Computed values

Task: estimate the AM05 result for YRu (Pm-3m, No. 221) (under uniaxial strain of -1.5% in the [111] direction).
Answer: density of states N(E) averaged over approximately EF ± 0.2 eV 0.906 states/eV per atom, average electron speed at the Fermi level 5.327 10⁵ m/s, total energy per atom referenced to zero strain 1.258 meV atom⁻¹ and tension-positive uniaxial stress -1.526 GPa

Task: estimate the DFT (r2SCAN) result for CaPt5 (P6/mmm, No. 191).
Answer: density of states N(E) averaged over approximately EF ± 0.2 eV 0.563 states/eV per atom

Q: What does WC give for CaPdP (P6_3/mmc, No. 194) (constrained to the SrPdP lattice)?
A: The density of states N(E) averaged over approximately EF ± 0.2 eV is 0.527 states/eV per atom.

Task: estimate the DFT (PBEsol) result for RuO2 (P42/mnm) (+3% shear strain between [110] and [001]).
Answer: density of states N(E) averaged over approximately EF ± 0.2 eV 0.588 states/eV per atom, total energy per atom referenced to zero strain 3.321 meV atom⁻¹ and shear stress component 3.457 GPa

Q: What does DFT (PBEsol) give for Mn2Fe3Ni2 (I4mm, No. 107) (under biaxial strain of -2% in the (110) plane) (remark: doubtful: the average over energy may be far from the value at the Fermi level itself, and can even change the other way)?
A: The density of states N(E) averaged over approximately EF ± 0.2 eV is 1.142 states/eV per atom.

Q: What does DFT-LDA give for Mo2Co3Al (P4/mmm, No. 123)?
A: The density of states N(E) averaged over approximately EF ± 0.2 eV is 0.550 states/eV per atom.

Task: estimate the DFT-LDA result for WMo2SiN2 (P4mm, No. 99).
Answer: density of states N(E) averaged over approximately EF ± 0.2 eV 0.437 states/eV per atom

Task: estimate the DFT (PBEsol) result for LaLu5IrSe2 (Amm2, No. 38).
Answer: density of states N(E) averaged over approximately EF ± 0.2 eV 0.717 states/eV per atom

Task: estimate the DFT (PBEsol) result for UIrGa5 (P4/mmm, No. 123).
Answer: density of states N(E) averaged over approximately EF ± 0.2 eV 0.582 states/eV per atom

Task: estimate the DFT (PBEsol) result for Cu2CdGeSe2Te2 (Fmm2).
Answer: density of states N(E) averaged over approximately EF ± 0.2 eV 0.067 states/eV per atom

Task: estimate the DFT (r2SCAN) result for In4NAs3 (P3m1) (+2% uniaxial strain along [0001]).
Answer: density of states N(E) averaged over approximately EF ± 0.2 eV 0.088 states/eV per atom, total energy per atom referenced to zero strain 3.388 meV atom⁻¹ and tension-positive uniaxial stress 2.169 GPa

Q: What does MS-B86bl give for Cs2NaAgF6 (Fm-3m, No. 225) (remark: doubtful: the average over energy may be far from the value at the Fermi level itself, and can even change the other way)?
A: The density of states N(E) averaged over approximately EF ± 0.2 eV is 0.987 states/eV per atom.

Q: What does OFR2 give for L12 PdCu3 (under uniaxial strain of +0.75% in the [110] direction) (remark: doubtful: the k-mesh, or the interpolation on it, may be too coarse)?
A: The density of states N(E) averaged over approximately EF ± 0.2 eV is 0.382 states/eV per atom and the average electron speed at the Fermi level is 6.927 10⁵ m/s.

Task: estimate the DFT (r2SCAN) result for RuCo2NiAl4 (P4/mmm, No. 123) (under biaxial strain of +2.4% in the (100) plane, other dimensions fixed).
Answer: density of states N(E) averaged over approximately EF ± 0.2 eV 0.308 states/eV per atom, degree of spin polarisation around EF 12.80 % and largest single-site spin moment (m_max) 0.743 Bohr magnetons

Q: What does AM05 give for Ba5Mg (C2/m, No. 12)?
A: The density of states N(E) averaged over approximately EF ± 0.2 eV is 1.592 states/eV per atom.

Task: estimate the DFT-LDA result for Ti4MoCu3 (P4/mmm, No. 123).
Answer: density of states N(E) averaged over approximately EF ± 0.2 eV 1.252 states/eV per atom, degree of spin polarisation around EF -0.24 % and largest single-site spin moment (m_max) 0.348 Bohr magnetons

Task: estimate the DFT (r2SCAN) result for NbRh6Ga (P4/mmm, No. 123).
Answer: density of states N(E) averaged over approximately EF ± 0.2 eV 0.642 states/eV per atom

Task: estimate the TPSS result for Ba5Sn (P4/mmm).
Answer: density of states N(E) averaged over approximately EF ± 0.2 eV 1.520 states/eV per atom

Q: What does DFT-LDA give for CuSn (I4/mmm)?
A: The density of states N(E) averaged over approximately EF ± 0.2 eV is 0.351 states/eV per atom and the average electron speed at the Fermi level is 10.32 10⁵ m/s.

Task: estimate the HISS+SOC result for Ta4Pt5Pd (P4/mmm, No. 123) (uniaxially strained by +4.5% along [100], zero transverse strain).
Answer: density of states N(E) averaged over approximately EF ± 0.2 eV 0.530 states/eV per atom

Q: What does PBEsol+SOC give for Mn4AlC2As (P-6m2) (no spin)?
A: The density of states N(E) averaged over approximately EF ± 0.2 eV is 1.110 states/eV per atom.

Q: What does DFT (PBEsol) give for WAu5 (P-62m, No. 189)?
A: The density of states N(E) averaged over approximately EF ± 0.2 eV is 0.584 states/eV per atom.

Task: estimate the vdW-DF3-opt2 result for 2H-tantalum disulfide (P6_3/mmc, No. 194) (under uniaxial strain of +2.4% in the [1-100] direction).
Answer: density of states N(E) averaged over approximately EF ± 0.2 eV 0.813 states/eV per atom, total energy per atom referenced to zero strain 5.842 meV atom⁻¹ and tension-positive uniaxial stress 4.130 GPa

Q: What does PBEsol+SOC give for NiAu3 (I4/mmm, No. 139) (remark: doubtful: the average over energy may be far from the value at the Fermi level itself, and can even change the other way)?
A: The density of states N(E) averaged over approximately EF ± 0.2 eV is 0.584 states/eV per atom.